Computed values

When a 2D slab of PdN2O6 (No. 14) (1 ML) is calculated with LDA, the electron affinity χ is 5.75 eV.
When the (10-10) K2CsAt3 surface (No. 164) (9.0 Å thick film) is calculated with LDA, the electron affinity χ is 2.54 eV.
When a sheet of InBr3 (C2/m) (2 layers) is calculated with PBEsol+D3, the electron affinity χ is 4.43 eV.
We ran LAK on a 2D slab of Sn2Ti2ZrSe10 and found that its electron affinity χ is 5.27 eV.
When a sheet of HfZrTiS6 (Cm) (1 layer) is calculated with HSE06+D3, the electron affinity χ is 5.29 eV.
We ran LDA on the (100) HfBa2Se4 surface (No. 139) (12.8 Å thick film) and found that its electron affinity χ is 3.99 eV.
We ran HSE06 on the (11-20) ordered Ba0.5Sr0.5Te surface (No. 160) (7.0 Å thick film) and found that its electron affinity χ is 2.10 eV.
When the (100) SnPb4Se5 surface (No. 12) (12.4 Å thick film) is calculated with HSE12, the electron affinity χ is 3.56 eV.
When the (100) stannite HgCu2GeTe4 surface (15.3 Å thick film) is calculated with r2SCAN, the electron affinity χ is 4.74 eV.
We ran WC on the (11-20) HgGeSe surface (No. 156) (5.9 Å thick film) and found that its electron affinity χ is 3.86 eV.
When the (11-20) IrCdRbCl6 surface (No. 149) (9.8 Å thick film) is calculated with LDA, the electron affinity χ is 5.50 eV.
When a 2D slab of GaRhSe3 (No. 11) (2-layer) is calculated with sX-LDA, the electron affinity χ is 4.74 eV.
We ran PBEsol on the (110) SnAg2Te3 surface (No. 36) (20.2 Å thick film) and found that its electron affinity χ is 4.64 eV.
We ran PBEsol on the (100) In2CdGeAs4 surface (No. 121) (6.0 Å thick film) and found that its electron affinity χ is 4.39 eV.
We ran PBEsol on the (11-20) surface of SrHOCl (P63mc) (4.1 Å film) and found that its electron affinity χ is 1.85 eV.
When a 2D slab of ordered GeS0.5Te0.5 (No. 26) (4-layer) is calculated with r²SCAN+rVV10 (remark: doubtful), the electron affinity χ is 3.54 eV.
When the (110) surface of AlN (P42/mnm) (13.1 Å film) is calculated with AM05, the electron affinity χ is 3.17 eV. Experimentally, AlN (wurtzite, P63mc) has an electron affinity of 1.9 eV (298 K).
When the (10-10) ordered Sn0.25Si0.25Ge0.5 surface (No. 164) (10.7 Å layer with hydrogen surface passivation) is calculated with r²SCAN+SOC, the electron affinity χ is 3.91 eV.
When a 2D slab of BiSeBr (No. 186) (3-layer) is calculated with HSE12 (remark: doubtful), the electron affinity χ is 5.46 eV.
We ran HISS on the (11-20) SnCdPb2Te4 surface (No. 160) (6.7 Å thick film) and found that its electron affinity χ is 4.29 eV.
We ran PBEsol on the (100) SrTe3 surface (No. 113) (3.9 Å thick film) and found that its electron affinity χ is 3.84 eV.
When a 2D slab of MnPbBr4 (No. 10) (1 ML) is calculated with HLE16, the electron affinity χ is 5.35 eV.
When the (010) Sc2Te3 surface (No. 12) (6.1 Å thick film) is calculated with HSEsol, the electron affinity χ is 3.88 eV.
We ran r²SCAN+D4 on the (010) HgCd4S3Te2 surface (No. 8) (4.3 Å thick film) and found that its electron affinity χ is 3.54 eV.
We ran PBEsol on the (110) GaCuOS surface (No. 14) (8.9 Å thick film) and found that its electron affinity χ is 4.23 eV.
When the (101) PdRb2Br4Cl2 surface (No. 139) (5.9 Å thick film) is calculated with rev-vdW-DF2, the electron affinity χ is 5.21 eV.
When a 2D slab of Te2SeO7 (No. 31) (1 ML) is calculated with PBEsol+D3, the electron affinity χ is 4.59 eV.
We ran r2SCAN on the (100) TiGdO3 surface (No. 62) (5.6 Å thick film) (remark: doubtful) and found that its electron affinity χ is 2.88 eV.
When the (100) surface of K2CdSnS4 (C2) (7.1 Å film) is calculated with r2SCAN, the electron affinity χ is 3.55 eV.
We ran HISS on a 2D slab of V2BaF12 (No. 1) (2-layer) and found that its electron affinity χ is 6.71 eV.
We ran r2SCAN on the (010) ZnGePAs surface (No. 9) (15.7 Å thick film) and found that its electron affinity χ is 4.57 eV.
When the (110) surface of BaYAgSe3 (Cmcm) (8.1 Å film) is calculated with vdW-DF3-opt2, the electron affinity χ is 3.19 eV.